Q: What does DFT-r2SCAN give for brownmillerite-type In2Sr2O5 (+1.6% uniaxial strain parallel to [100]) (remark: without LO-TO splitting)?
A: The highest optical phonon frequency at Γ is 701 cm^-1.

Q: What does DFT-r2SCAN give for MgLiSb (#186)?
A: The enthalpy of formation is -0.6 eV per atom.

Task: estimate the DFT-PBEsol result for Ti2WO6 (#5).
Answer: speed of sound (longitudinal, polycrystalline) 4.975 km s⁻¹, transverse sound velocity v_t of the polycrystalline aggregate 1.644 km s⁻¹ and Debye temperature Θ_D from the average sound velocity 202.6 K

Q: What does rev-vdW-DF2 give for tetradymite-type Bi2Te2Se (R-3m) (+1.8% shear strain between [11-20] and [1-100])?
A: The strain-induced change in total energy is 0.910 meV atom⁻¹ and the stress in shear is 0.477 GPa.